When rhombohedral MgPt₃Se₈ (R-3m) is calculated with r²SCAN+D3(BJ)-ATM, the DOS within ~0.4 eV of EF is 0.442 states/eV per atom. When BaGa3In (Fmm2) is calculated with PBEsol, the DOS within ~0.4 eV of EF is 0.297 states/eV per atom. We ran SOGGA11 on orthorhombic LiNi₂As₂ (Fmmm) and found that its DOS within ~0.4 eV of EF is 0.643 states/eV per atom. When fluorite-type PtSn₂ is calculated with r2SCAN (remark: doubtful), the DOS within ~0.4 eV of EF is 0.392 states/eV per atom. We ran optB86b-vdW on tetragonal BaCa₂LaNi (P4/mmm) and found that its DOS within ~0.4 eV of EF is 0.988 states/eV per atom. We ran HSE06 on tetragonal Co₄NbV₃ (I4/mmm) and found that its DOS within ~0.4 eV of EF is 0.855 states/eV per atom, its maximum phonon frequency at Γ (simulation cell) is 327.9 cm-1 and its mixing energy relative to CoV and CoNb in the P4/mmm structure is 32.58 meV per atom. When monoclinic HfGe (P2₁/m) is calculated with LAK, the DOS within ~0.4 eV of EF is 0.323 states/eV per atom. We ran PBEsol on La2Co4SiGe3 (Amm2) (remark: doubtful: it relaxed to a cell whose proportions differ from the given one's by over 8%) and found that its DOS within ~0.4 eV of EF is 0.845 states/eV per atom, its VRH shear modulus G is 69.65 GPa, its VRH Young's modulus is 176.2 GPa, its maximum phonon frequency at Γ (simulation cell) is 377.2 cm-1, its mixing energy relative to LaCo₂Ge₂ and LaCo₂Si₂ in the I4/mmm structure is -1.254 meV per atom and its Voigt-Reuss-Hill Poisson ratio ν_VRH is 0.265. When tetragonal V₂RhPt (P4/mmm) is calculated with GAM, the DOS within ~0.4 eV of EF is 0.994 states/eV per atom. We ran r²SCAN+rVV10 on tetragonal Ta₂Mn (I4/mcm) and found that its DOS within ~0.4 eV of EF is 0.953 states/eV per atom, its spin polarization near the Fermi level is -5.14 % and its highest spin moment of any atom is 1.950 Bohr magnetons. We ran r²SCAN+SOC on monoclinic AlRu (P2₁/m) (on the lattice of AlCu) (remark: doubtful: a control may not isolate what it is meant to, or may not be quite as described) and found that its DOS within ~0.4 eV of EF is 0.706 states/eV per atom. When monoclinic Nb₃SeO₈ (C2/m) is calculated with r2SCAN, the DOS within ~0.4 eV of EF is 0.564 states/eV per atom. When D1a WNi₄ is calculated with HSE06, the DOS within ~0.4 eV of EF is 0.530 states/eV per atom and the maximum phonon frequency at Γ (simulation cell) is 271.7 cm-1. When orthorhombic MoSe₃ (Pnma) is calculated with LDA (remark: doubtful: it relaxed to a cell whose proportions differ from the given one's by over 8%), the DOS within ~0.4 eV of EF is 0.274 states/eV per atom. We ran PBEsol on orthorhombic Ca₂MnAg₃Ge₄ (C222) and found that its DOS within ~0.4 eV of EF is 0.380 states/eV per atom, its spin polarization near the Fermi level is 10.56 %, its highest spin moment of any atom is 2.884 Bohr magnetons and its mixing energy relative to CaAg₂Ge₂ and CaMn₂Ge₂ in the I4/mmm structure is 17.16 meV per atom. When orthorhombic La₂Ni₂AsP (Amm2) is calculated with optB86b-vdW, the DOS within ~0.4 eV of EF is 0.559 states/eV per atom. We ran PBEsol on tetragonal Ti₃MoCuNi (I4/mmm) (+2% biaxial strain in the (110) plane) and found that its DOS within ~0.4 eV of EF is 1.117 states/eV per atom, its E(ε) − E(0) is 6.264 meV per atom and its mean in-plane normal stress in the tension-positive convention is 3.514 GPa. When Ta2NbV3Mn6 (Cmmm) (+2% biaxial strain in the (010) plane) is calculated with r²SCAN+SOC, the DOS within ~0.4 eV of EF is 0.374 states/eV per atom. When orthorhombic NaLi₂O₉ (Imm2) is calculated with PBEsol, the DOS within ~0.4 eV of EF is 0.252 states/eV per atom. We ran OFR2 on hexagonal ZrO (P-62m) and found that its DOS within ~0.4 eV of EF is 0.076 states/eV per atom. When monoclinic Ti₂SnPtSe₈ (P2/m) is calculated with HSE06+D3(BJ), the DOS within ~0.4 eV of EF is 0.132 states/eV per atom. When famatinite (Cu₃SbS₄) is calculated with BLYP, the DOS within ~0.4 eV of EF is 0.539 states/eV per atom. When La4Ga2Al4SnGe (Imm2) is calculated with HSE06, the DOS within ~0.4 eV of EF is 0.353 states/eV per atom. When trigonal NbSi₅C₄Ge₂ (P3m1) is calculated with r²SCAN-L, the DOS within ~0.4 eV of EF is 0.293 states/eV per atom. We ran HSE06+D3(BJ) on HfTiNbSe6 (R3) and found that its DOS within ~0.4 eV of EF is 0.338 states/eV per atom, its maximum phonon frequency at Γ (simulation cell) is 310.3 cm-1 and its mixing energy relative to Hf₂NbSe₆ and Ti₂NbSe₆ in the R-3 structure is 8.208 meV per atom. When tetragonal TaVGe (P4/nmm) is calculated with PBEsol, the DOS within ~0.4 eV of EF is 0.588 states/eV per atom. We ran r2SCAN on cubic Cu₃ZnO₄ (P-43m) and found that its DOS within ~0.4 eV of EF is 0.929 states/eV per atom, its VRH shear modulus G is 22.42 GPa, its VRH Young's modulus is 64.15 GPa, its second-order elastic constant C11 is 165.8 GPa, its second-order elastic constant C12 is 148.8 GPa and its second-order elastic constant C44 is 41.93 GPa. We ran r²SCAN+rVV10 on CoCuCrS4 (P222) (remark: doubtful) and found that its DOS within ~0.4 eV of EF is 0.344 states/eV per atom, its spin polarization near the Fermi level is -93.14 %, its maximum phonon frequency at Γ (simulation cell) is 475.1 cm-1, its highest spin moment of any atom is 1.938 Bohr magnetons and its mixing energy relative to Cu₂CrS₄ and Co₂CrS₄ in the P-42m structure is -18.30 meV per atom. When tetragonal Ti₈Mo₂CuNi (I4/mmm) is calculated with HSE06, the DOS within ~0.4 eV of EF is 1.041 states/eV per atom. When Ta3AlC2 (P63/mmc) (+1.5% uniaxial strain along [1-100], other dimensions held) is calculated with HSE06, the DOS within ~0.4 eV of EF is 0.135 states/eV per atom, the E(ε) − E(0) is 4.505 meV per atom and the σ_uniaxial (tensile > 0) is 7.162 GPa. We ran r2SCAN on CrFe2ScN (P4/mmm) and found that its DOS within ~0.4 eV of EF is 0.560 states/eV per atom, its spin polarization near the Fermi level is -1.98 %, its maximum phonon frequency at Γ (simulation cell) is 635.8 cm-1 and its highest spin moment of any atom is 2.164 Bohr magnetons. When orthorhombic CaPtGeSi₂ (Fmm2) is calculated with PBEsol, the DOS within ~0.4 eV of EF is 0.286 states/eV per atom.